r2SCAN gives the (001) monoclinic Cu2 Ge1 Hg1 S2 Se2 surface (C2) (top layer half a layer of Hg, then Se) a directionally averaged tensile surface stress of 0.0 N/m.

r2SCAN gives the (101) tetragonal In7 La1 Pt2 surface (I4/mmm) (top layer half a layer of In, then In and In) a directionally averaged tensile surface stress of 0.8 N/m.

r2SCAN+rVV10 gives the (001) orthorhombic La2 Ni1 Sb1 surface (Pnma) (top layer La, then Sb) a directionally averaged tensile surface stress of 0.4 N/m.

r2SCAN gives the (110) tetragonal P1 W3 surface (I4̄2m) (top layer W, then 2 W) a directionally averaged tensile surface stress of 0.9 N/m.

r2SCAN gives the (10-12) surface of BaCaZn2Ge2 (P-3m1) (ending in Ge over Zn) a directionally averaged tensile surface stress of 0.8 N/m.

r2SCAN predicts that the (001) tetragonal Mg1 Nd1 Sn1 surface (I4/mmm) (top layer Nd, then Sn) has a directionally averaged tensile surface stress of 0.8 N/m.

r2SCAN gives the (101̄0) hexagonal Al3 Co2 Cu1 Zr3 surface (P6̄2m) (top layer half a layer of ZrCuAl, then Al) a directionally averaged tensile surface stress of 1.3 N/m.

r2SCAN gives the (210) cubic As1 Ni1 Se1 surface (P2₁3) (top layer half a layer of Ni, then AsSe) a directionally averaged tensile surface stress of 0.1 N/m.

r2SCAN gives the (101) tetragonal Au4 Ga3 surface (I4/mmm) (top layer Au, then Ga, Au and Ga) a directionally averaged tensile surface stress of 1.8 N/m.

r2SCAN+rVV10 gives the (110) monoclinic I2 Te2 Th1 surface (C2/m) (top layer I, then Te) a directionally averaged tensile surface stress of 0.1 N/m.

r2SCAN+rVV10 gives the (011) orthorhombic Cd1 Cs1 Te3 Tm1 surface (Cmcm) (top layer Cd, then Te) (remark: 4f levels left out) a directionally averaged tensile surface stress of 0.1 N/m.

r2SCAN predicts that the (101) surface of V7Sn (I4/mmm) (ending in half a plane of Sn over V) has a directionally averaged tensile surface stress of 1.0 N/m.

r2SCAN predicts that the (001) orthorhombic C2 Mo1 U1 surface (Pnma) (top layer C, then U) has a directionally averaged tensile surface stress of -1.0 N/m.

r2SCAN gives the (100) cubic In7 Pd3 surface (Im3̄m) (top layer half a layer of In, then 4 In) a directionally averaged tensile surface stress of 0.4 N/m.

r2SCAN+rVV10 predicts that the (101) surface of C20H32CdN4O6S2 (P-1) (ending in O (out of OH2S) over H, H (out of CH3), CH2 (out of CH3), H2S (out of OH2S) and N) has a directionally averaged tensile surface stress of 0.2 N/m.

r2SCAN gives the (401̄) monoclinic Cu2 Sn2 Sr1 surface (C2/m) (top layer Cu, then SrSn₂) a directionally averaged tensile surface stress of 0.4 N/m.

r2SCAN gives the (112̄0) hexagonal Ga1 Ni2 surface (P6₃/mmc) (top layer Ga1 Ni2, then Ga1 Ni2) a directionally averaged tensile surface stress of 4.0 N/m.

r2SCAN predicts that the (10-1) surface of Magnéli phase V5O9 (P-1) (ending in O over O, O and 2 V) has a directionally averaged tensile surface stress of 0.1 N/m.

r2SCAN+rVV10 gives the (101̄2) trigonal Ag2 Sr1 Te2 surface (P3̄m1) (top layer Te, then Ag) a directionally averaged tensile surface stress of 0.2 N/m.

r2SCAN+rVV10 gives the (101̄) monoclinic Br1 I3 Pb3 S1 surface (P2₁/m) (top layer I (out of PbIBr), then PbBr (out of PbIBr) and Pb) a directionally averaged tensile surface stress of 0.0 N/m.

r2SCAN predicts that the (0001) hexagonal Dy1 Os2 surface (P6₃/mmc) (top layer half a layer of Os, then Dy) has a directionally averaged tensile surface stress of 0.3 N/m.

r2SCAN predicts that the (110) cubic In3 La1 surface (Pm3̄m) (top layer half a layer of In, then LaIn) has a directionally averaged tensile surface stress of 0.4 N/m.

r2SCAN predicts that the (110) CsCl-type GdCd surface (top layer GdCd, then GdCd) has a directionally averaged tensile surface stress of 0.8 N/m.

r2SCAN gives the (10-11) surface of Zr5Sn3Si (P63/mcm) (ending in half a plane of Zr2Si over Sn) a directionally averaged tensile surface stress of 1.3 N/m.